{"compound": "Sc3TiN4", "space_group": "Pm-3m", "method": "DFT-PBE", "mass density [g/cc]": 4.521, "⟨dNN⟩ [Å]": 2.221, "unit-cell parameter a [Å]": 4.443, "average distance between Sc and its 6 nearest neighbours [Å]": 2.221, "average distance between Ti and its 6 nearest neighbours [Å]": 2.221}
{"compound": "WMoSTeSe2", "space_group": "Pm", "method": "PET-OMAD-S+D3(BJ) (machine-learned potential)", "arithmetic mean of the Voigt and Reuss shear moduli [GPa]": 44.52, "isotropic Young's modulus in the Voigt–Reuss–Hill (VRH) scheme [GPa]": 109.8, "maximum zone-centre phonon frequency ω_max of the modelled cell [1/cm]": 415.7, "excess enthalpy over a mechanical mixture of Pmn21 WMoSSe3 and Pmn21 WMoSTe3 [meV atom⁻¹]": 1.246, "ν_VRH": 0.233}
{"compound": "VNbSe4", "space_group": "P21/c", "method": "DFT-PBEsol", "net spin moment [μB/atom]": 0.26}
{"compound": "tetragonal perovskite lead(II) titanate", "system": "neutral Pb vacancy defect, 30-atom cell, chemical potentials of the pure elements", "method": "PET-MAD-S 1.6 (machine-learned potential)", "defect formation energy [eV]": 4.49}
{"compound": "titanium diantimonide", "space_group": "I4/mcm", "system": "(101)-oriented surface, 10.8 Å thick film", "method": "DFT-PBEsol", "electronic density of states near the Fermi level (within about 0.2 eV) [states/eV per atom]": 0.629}
{"compound": "bismuthinite (Bi2S3)", "space_group": "Pnma", "method": "DFT-PBEsol", "average high-frequency dielectric constant": 15.26, "static refractive index n(0) averaged over directions": 3.906, "experiment": "electronic permittivity = 10.9 (orthorhombic)"}
{"compound": "CaSrF4", "space_group": "R-3m", "system": "(11-20)-oriented surface, 7.9 Å thick film", "method": "DFT-PBEsol", "⟨dNN⟩ [Å]": 2.320, "slab thickness between the outermost nuclei [Å]": 6.053, "shortest interatomic contact [Å]": 2.244}
{"compound": "HfTaC2", "space_group": "R-3m", "system": "neutral Hf-on-Ta antisite, 28-atom cell", "method": "DFT-PBEsol", "mean outward relaxation of the nearest neighbours around the defect [Å]": 0.031, "largest host-atom relaxation distance [Å]": 0.032}
{"compound": "SnSi", "system": "film with its surfaces parallel to the (100) planes, around 11 angstroms thick, outermost silicon swapped out for aluminum", "method": "DFT-PBE", "remark": "doubtful", "electronic density of states near the Fermi level (within about 0.2 eV) [states/eV per atom]": 0.483}
{"compound": "Hg4ZnTe5", "space_group": "Imm2", "method": "DFT (LDA)", "remark": "without LO-TO splitting", "highest-frequency Γ mode without LO–TO splitting [1/cm]": 182}
{"compound": "Ga4Al3As7", "space_group": "Cm", "method": "PBE0@PBE", "calculated max. energy gap near EF [eV]": 2.281, "calculated HOMO-LUMO gap [eV]": 2.281}
{"compound": "Cd5S4Se", "space_group": "R3m", "system": "(11-20)-oriented surface, 8.3 Å thick film", "method": "DFT-PBEsol", "electron affinity [eV]": 4.34}
{"compound": "Sc2V", "space_group": "P-6m2", "system": "(11-20)-oriented surface, 7.0 Å thick film", "method": "DFT-PBE", "net spin moment [μB/atom]": 0.64}
{"compound": "InGaPSb", "space_group": "Cm", "method": "DFT-PBEsol", "volume per atom [Å³/atom]": 26.8}
{"compound": "α-quartz SiO2", "space_group": "P3221", "system": "(0001) surface, 9.1 Å film", "method": "DFT (LDA)", "remark": "doubtful: it includes the strain energy of another functional's geometry", "specific surface energy [J m-2]": 2.62, "experiment": "SiO2 (quartz, P3121): mean surface energy = 0.78 J/m² (powder)"}
{"compound": "SrAgAs", "space_group": "P63/mmc", "system": "substitutional Cd on the Ag site, site fraction 1/8", "method": "DFT-r2SCAN", "calculated HOMO-LUMO gap [eV]": 0.000}
{"compound": "beta1-NiZn", "space_group": "P4/mmm", "system": "(110) surface, 5.7 Å film", "method": "DFT-PBEsol", "⟨dNN⟩ [Å]": 2.436, "slab thickness between the outermost nuclei [Å]": 3.921, "shortest interatomic contact [Å]": 2.384}
{"compound": "Cu2ZnSnSTeSe2", "space_group": "P1", "method": "rev-vdW-DF2", "volume per atom [Å³/atom]": 24.5}
{"compound": "InGaSb2", "space_group": "P1", "method": "DFT-r2SCAN", "calculated HOMO-LUMO gap [eV]": 0.145}
{"compound": "NaGa4", "space_group": "I4/mmm", "method": "PW91", "electronic density of states near the Fermi level (within about 0.4 eV) [states/eV per atom]": 0.237}
{"compound": "CoPd", "space_group": "P-6m2", "system": "(11-20)-oriented surface, 6.6 Å thick film", "method": "DFT-PBE", "electronic density of states near the Fermi level (within about 0.2 eV) [states/eV per atom]": 1.282, "spin polarization around the Fermi energy [%]": -73.99, "maximum local spin moment [μB]": 2.029}
{"compound": "CsBa2PI2", "space_group": "P-6m2", "system": "substitutional Te on the I site, site fraction 1/8", "method": "DFT-r2SCAN", "cell spin magnetic moment [μB]": 1.001, "maximum local spin moment [μB]": 0.196}
{"compound": "RhNiAs", "space_group": "P4/nmm", "system": "neutral H in an interstitial position, 24 atoms/cell", "method": "DFT-r2SCAN", "electronic density of states near the Fermi level (within about 0.4 eV) [states/eV per atom]": 0.239}
{"compound": "ScInN2", "space_group": "P-3m1", "method": "DFT-HSE06", "calculated max. energy gap near EF [eV]": 1.789, "calculated HOMO-LUMO gap [eV]": 1.789}
{"compound": "Al2InGaO6", "space_group": "P-3m1", "system": "(10-10) surface, 10.9 Å film", "method": "revPBE", "remark": "doubtful: it includes the strain energy of another functional's geometry", "specific surface energy [J m-2]": 0.89}
{"compound": "SnSiO4", "space_group": "Pmn21", "system": "(100)-oriented surface, 8.9 Å thick film", "method": "SevenNet-l3i5 (machine-learned potential)", "specific surface energy [J m-2]": 1.04}
{"compound": "B2 MgAu", "system": "(110)-oriented surface, 20.8 Å thick film", "method": "PET-OMAD-S (machine-learned potential)", "specific surface energy [J m-2]": 0.88}
{"compound": "K2MgH2F2", "space_group": "I4/mmm", "method": "SCAN", "remark": "doubtful: it includes the strain energy of another functional's geometry", "E_f [eV/atom]": -1.87}
{"compound": "LaYNb2O8", "space_group": "C2", "system": "neutral Nb self-interstitial, 24 atoms/cell", "method": "DFT-PBE", "largest host-atom relaxation distance [Å]": 0.276}
{"compound": "lanthanum tritelluride", "system": "neutral Te vacancy defect (6-fold site) in a sheet, 32 atoms/cell", "method": "DFT-PBE", "out-of-plane distance between the outermost atoms [Å]": 9.618, "mean outward relaxation of the nearest neighbours around the defect [Å]": 0.040, "largest host-atom relaxation distance [Å]": 0.076}
{"compound": "MoGeSi", "space_group": "I4mm", "method": "DFT-PBEsol", "remark": "doubtful: it includes the strain energy of another functional's geometry", "E_f [eV/atom]": -0.39}
{"compound": "iridium sesquiselenide", "space_group": "Pbcn", "method": "DFT-PBEsol", "arithmetic mean of the Voigt and Reuss shear moduli [GPa]": 79.66, "isotropic Young's modulus in the Voigt–Reuss–Hill (VRH) scheme [GPa]": 206.2, "ν_VRH": 0.294}